First-principles data

Calculations on the reaction Si(OH)(g) + e⁻ → Si⁺(g) + OH(g) + 2e⁻ with CCSD(T)//ωB97X-D3(BJ) (remark: not checked against measurements) yield a thermodynamic energy threshold E_thr at 0 K of 13.14 eV.
Calculations on perovskite (SrTiO3)_8 containing 4 substitutional Ca at Sr positions (one quasi-random cell, (001) film at +3% biaxial strain, space group Pm) with r2SCAN+rVV10 (remark: not checked against measurements; for one orientation of the dopants) yield an average distance from Sr to its bonded neighbors of 2.695 Å, a shortest Sr–ligand distance of 2.469 Å, an effective CN of Sr atoms of 10.1, a maximum Sr displacement from the ideal position of 0.25 Å, an average distance from Ca to its bonded neighbors of 2.503 Å and a shortest Ca–ligand distance of 2.339 Å.
With LAK, we obtain for Y substituting for Si in a stack of amorphous SiO2 sandwiched between Mo(110) electrodes, with 1.8 nm⁻² of excess O (4-fold O-coordinated site in a-SiO2, 3.9 Å from the electrode's outermost plane at interface 1, 8.9×10¹³ cm⁻²) (remark: one site in one model; the defect moves or rebonds away from this site; includes a wider rearrangement of the stack; only its sign was checked against measurements) a Δφbn (positive if EWF rises) of 0.45 eV.
Calculations on wz-GaN:Ca,Ge with 16.7% Ca and 16.7% Ge as percentages of all cation sites (zero external stress, random alloy modelled by one Ga32Ca8Ge8N48 SQS) with GGA-PBEsol (remark: the same calculation in r2SCAN+rVV10 missed its lab check) yield an electronic dielectric constant in the basal plane of 6.19 and an ion-clamped dielectric constant parallel to c of 6.32.